1. triclinic F17Sr4Y3 [No. 1]: r2SCAN nearest neighbours (Y–F) 2.21 Å, nearest neighbours (Sr–F) 2.45 Å, nearest neighbours (F–F) 2.62 Å
2. trigonal BiCo2O6 [No. 162]: r²SCAN+U nearest neighbours (Co–O) 1.86 Å, nearest neighbours (Bi–O) 2.15 Å
3. monoclinic Bi2HoLi3S6 [No. 12]: r2SCAN nearest neighbours (Li–S) 2.71 Å, nearest neighbours (Ho–S) 2.74 Å, nearest neighbours (Bi–S) 2.80 Å
4. monoclinic MoPd4Pt [No. 10]: r2SCAN nearest neighbours (Mo–Pd) 2.70 Å, nearest neighbours (Pd–Pd) 2.73 Å, nearest neighbours (Pd–Pt) 2.73 Å
5. pentahydrite (MgSO4·5H2O): r²SCAN+rVV10 nearest neighbours (H–O) 0.97 Å, nearest neighbours (S–O) 1.47 Å, nearest neighbours (Mg–O) 2.03 Å
6. PmGaTeO6 [P-31c]: r2SCAN nearest neighbours (Te–O) 1.93 Å, nearest neighbours (Ga–O) 1.98 Å, nearest neighbours (Pm–O) 2.39 Å
7. ZrCd [P4/nmm]: r2SCAN nearest neighbours (Cd–Cd) 3.04 Å, nearest neighbours (Zr–Zr) 3.14 Å
8. tetragonal AuCa2Pd3Sn4 [No. 115]: r2SCAN nearest neighbours (Pd–Sn) 2.60 Å, nearest neighbours (Au–Sn) 2.70 Å, nearest neighbours (Ca–Sn) 3.45 Å